Computed values

r2SCAN run on amorphous InGaZnO4 (a-InGaZnO4), Zn atom (neighbours O at 1.81, 1.82 and 2.05 Å; nearest metal Ga at 2.94 Å; 2.38 Å from the defect) at an O vacancy (charge +1; the missing O was bonded to 2 Ga and 1 Zn; nearest metals Ga at 1.8 Å, Ga at 1.8 Å, Zn at 2.4 Å, Ga at 3.9 Å and In at 3.9 Å) (remark: not checked against measurements; a learned potential made the glass; the isotropic part lacks core polarization; this form is never the stable one in HSE06) finished: zinc-67 isotropic hyperfine constant = -8.0 MHz, ⁶⁷Zn hyperfine tensor eigenvalue closest to zero = -4.9 MHz, ⁶⁷Zn HFC tensor principal value of intermediate magnitude = -8.4 MHz, ⁶⁷Zn hyperfine principal value (largest in magnitude) = -10.6 MHz